Computed values

## Ba10Ge7O3 in #187
r2SCAN, from the optical spectrum results
ωp,intra: 1.15 eV

## Si7S4 in #121, temperature: 300
DFT (r2SCAN) results
lattice contribution to the c-axis thermal conductivity at 300 K from Boltzmann transport theory at the r2SCAN level: 7.02 W/m-K

## WAlO4 in #12
DFT (r2SCAN) results
formation energy from the elements: -2.71 eV per atom

## CdBeSi2P4 in #82
DFT (r2SCAN) results
LTC in the direction of easiest heat flow at 300 K from the phonon Boltzmann equation at the r2SCAN level: 20.63 W/m-K
mean κ_lat at 300 K with no phonon–isotope scattering (r2SCAN phonon BTE): 21.25 W/m-K
four-phonon scattering fraction for heat-carrying modes at 300 K from the Boltzmann transport equation with r2SCAN: 6.0 %
phonon MFP at 50% of cumulative κL at 300 K from the Boltzmann transport equation with r2SCAN: 232.5 nm
r2SCAN-BTE κl ∥ a at 300 K: 20.63 W/m-K
κL along b at 300 K (r2SCAN, phonon BTE): 20.63 W/m-K

## TiNiK2O4 in #29
r2SCAN+U results
calculated minimum direct band gap: 3.21 eV

## CuBS2 in #122, carriers: both
a thermal average over PBEsol's bands (fitted to HSE06's, with spin-orbit coupling) results
HSE06 conductivity effective mass of electrons: 0.420 m_0
m*h,cond (HSE06 bands): 0.812 m_0

## chalcopyrite GaInP2, temperature: 300, bands: hse06, carriers: holes, doping: 19
AMSET without the carriers' screening of phonons (r2SCAN's bands fitted to HSE06's, with spin-orbit coupling) results
polar optical phonon scattering rate of holes in the pure crystal at 300 K: 17.7 per ps
Seebeck coefficient calculated with AMSET at 300 K and a hole concentration of 10¹⁹ cm⁻³: 287 μV/K

## Sb4As2Te3 in #164
r2SCAN+D4 results
crystallographic density Dx: 6.50 g/cc
energy above the convex hull of competing phases: 43 meV/atom
DOS at EF: 0.02 per eV per atom

## TaAgO3 in #167
r2SCANh results
calculated band-gap energy: 3.21 eV

## Cu2RbI2Br in #44
r2SCAN+rVV10 results
shear modulus μ: 8 GPa
modulus of elasticity: 23 GPa

## InScN2 in #187
DFT (r2SCAN) results
crystallographic density Dx: 5.54 g/cc
energy above the convex hull of competing phases: 159 meV/atom
cohesive energy: 4.98 eV per atom

## Ge3SeS2 in #156
DFT (r2SCAN) results
crystallographic density Dx: 4.48 g/cc
energy above the convex hull of competing phases: 112 meV/atom
cohesive energy: 3.51 eV per atom